{"compound": "Nb2Li2Se3O", "space_group": "P3m1, #156", "method": "GGA-PBEsol", "calculated energy band gap [eV]": 0.56}